r2SCAN+rVV10 predicts that Ag substituting for Ge (Ag_Ge) in alpha-germanium telluride (No. 160) has a minimum Ag–Te interatomic distance in charge state -1 of 2.85 angstrom and an Ag off-site displacement, q = -1 of 0.09 angstrom.